Computed values

compound	symmetry	method	remark	computed direct band gap [eV]
Dy2O2S	P-3m1	HSE06	4f levels left out	4.37